{"compound": "single Cu atom adsorbed on Pt(100)", "method": "transition-state theory on r²SCAN+rVV10", "remark": "this method missed its lab check on barriers", "hop frequency per pathway in the easiest direction at 25 °C [s⁻¹]": 0.038, "hop frequency per pathway in the easiest direction at 100 °C [s⁻¹]": 25, "hop frequency per pathway in the easiest direction at 250 °C [s⁻¹]": 40000, "hop frequency per pathway in the easiest direction at 400 °C [s⁻¹]": 2.4e+06}
{"compound": "single Ni adatom on Si(100)-(2×1), with one OH and one H on each dimer, and every OH on the same side of the row", "method": "transition-state theory on rev-vdW-DF2 with r²SCAN+rVV10's prefactor", "remark": "the same calculation in r2SCAN+rVV10 missed its lab check on barriers; it lies within the top layers, so is no ordinary adatom; the saddle lies beneath the surface", "hop frequency per pathway in the easiest direction at 25 °C [s⁻¹]": 100, "hop frequency per pathway in the easiest direction at 100 °C [s⁻¹]": 14000, "hop frequency per pathway in the easiest direction at 250 °C [s⁻¹]": 3.8e+06, "hop frequency per pathway in the easiest direction at 400 °C [s⁻¹]": 8.4e+07}
{"compound": "single Co adatom on a 1-ML pseudomorphic Ru overlayer on Mo(110)", "method": "transition-state theory on r²SCAN+rVV10", "remark": "not checked against measurements; the adatom is partly embedded, or the surface buckles under it; probably depends on the cell's size; the added element's arrangement is assumed; the prefactor is assumed, and may be tenfold off", "hop frequency per pathway in the easiest direction at 25 °C [s⁻¹]": 7100, "hop frequency per pathway in the easiest direction at 100 °C [s⁻¹]": 560000, "hop frequency per pathway in the easiest direction at 250 °C [s⁻¹]": 8.7e+07, "hop frequency per pathway in the easiest direction at 400 °C [s⁻¹]": 1.5e+09}
{"compound": "single Ga atom adsorbed on Pd(111)", "method": "transition-state theory on PBEsol", "remark": "the same calculation in r2SCAN+rVV10 missed its lab check on barriers; only a scale, as the barrier is under 3 kT", "hop frequency per pathway in the easiest direction at 400 °C [s⁻¹]": 1.3e+11}
{"compound": "a single Ta adatom on Os(0001)", "method": "transition-state theory on PBEsol with r²SCAN+rVV10's prefactor", "remark": "the same calculation in r2SCAN+rVV10 missed its lab check on barriers", "hop frequency per pathway in the easiest direction at 25 °C [s⁻¹]": 300, "hop frequency per pathway in the easiest direction at 100 °C [s⁻¹]": 29000, "hop frequency per pathway in the easiest direction at 250 °C [s⁻¹]": 5.3e+06, "hop frequency per pathway in the easiest direction at 400 °C [s⁻¹]": 9.6e+07}
{"compound": "single P atom adsorbed on clean ZrN(100)", "method": "transition-state theory on rev-vdW-DF2 with r²SCAN+rVV10's prefactor", "remark": "the same calculation in r2SCAN+rVV10 missed its lab check on barriers; the program warned about an electronic state", "hop frequency per pathway in the easiest direction at 25 °C [s⁻¹]": 4.8e-11, "hop frequency per pathway in the easiest direction at 100 °C [s⁻¹]": 2.2e-06, "hop frequency per pathway in the easiest direction at 250 °C [s⁻¹]": 0.46, "hop frequency per pathway in the easiest direction at 400 °C [s⁻¹]": 410}
{"compound": "isolated Ir adatom on strained Au(111) (in-plane ε_xx = ε_yy = −1.5%)", "method": "transition-state theory on RPBE with r²SCAN+rVV10's prefactor", "remark": "not checked against measurements; functionals disagree on its spin; only a scale, as the barrier is under 3 kT", "hop frequency per pathway in the easiest direction at 250 °C [s⁻¹]": 2.4e+11, "hop frequency per pathway in the easiest direction at 400 °C [s⁻¹]": 3.8e+11}
{"compound": "a single Au adatom on Nb(110)", "method": "transition-state theory on RPBE with r²SCAN+rVV10's prefactor", "remark": "the same calculation in r2SCAN+rVV10 missed its lab check on barriers", "hop frequency per pathway in the easiest direction at 25 °C [s⁻¹]": 9.6e+06, "hop frequency per pathway in the easiest direction at 100 °C [s⁻¹]": 9.3e+07, "hop frequency per pathway in the easiest direction at 250 °C [s⁻¹]": 1.2e+09, "hop frequency per pathway in the easiest direction at 400 °C [s⁻¹]": 5.2e+09}
{"compound": "single Y adatom on the diamond(111)–H surface at full termination, one H per top C site", "method": "transition-state theory on rev-vdW-DF2", "remark": "the same calculation in r2SCAN+rVV10 missed its lab check on barriers; the prefactor is assumed, and may be tenfold off; only a scale, as the barrier is under 3 kT", "hop frequency per pathway in the easiest direction at 25 °C [s⁻¹]": 6e+12, "hop frequency per pathway in the easiest direction at 100 °C [s⁻¹]": 7.5e+12, "hop frequency per pathway in the easiest direction at 250 °C [s⁻¹]": 1.1e+13, "hop frequency per pathway in the easiest direction at 400 °C [s⁻¹]": 1.4e+13}
{"compound": "single Zn atom adsorbed on W(100)", "method": "transition-state theory on r²SCAN+rVV10", "remark": "this method missed its lab check on barriers; the slab's magnetism may be an artefact", "hop frequency per pathway in the easiest direction at 25 °C [s⁻¹]": 0.20, "hop frequency per pathway in the easiest direction at 100 °C [s⁻¹]": 98, "hop frequency per pathway in the easiest direction at 250 °C [s⁻¹]": 110000, "hop frequency per pathway in the easiest direction at 400 °C [s⁻¹]": 5.7e+06}
{"compound": "isolated W adatom on Al(111) with 0.25 ML of W substituted into the surface layer", "method": "transition-state theory on RPBE", "remark": "not checked against measurements; the adatom is partly embedded, or the surface buckles under it; the added element's arrangement is assumed; the prefactor is assumed, and may be tenfold off", "hop frequency per pathway in the easiest direction at 25 °C [s⁻¹]": 2.6e-24, "hop frequency per pathway in the easiest direction at 100 °C [s⁻¹]": 6.7e-17, "hop frequency per pathway in the easiest direction at 250 °C [s⁻¹]": 2e-08, "hop frequency per pathway in the easiest direction at 400 °C [s⁻¹]": 0.0011}
{"compound": "a single Nb adatom on bare β-Mo2N(001)", "method": "transition-state theory on r²SCAN+rVV10 with rev-vdW-DF2's prefactor", "remark": "this method missed its lab check on barriers; the adatom is metastable, as it's lower once it enters or rearranges the surface; the slab's magnetism may be an artefact", "hop frequency per pathway in the easiest direction at 25 °C [s⁻¹]": 36, "hop frequency per pathway in the easiest direction at 100 °C [s⁻¹]": 5600, "hop frequency per pathway in the easiest direction at 250 °C [s⁻¹]": 1.7e+06, "hop frequency per pathway in the easiest direction at 400 °C [s⁻¹]": 4.1e+07}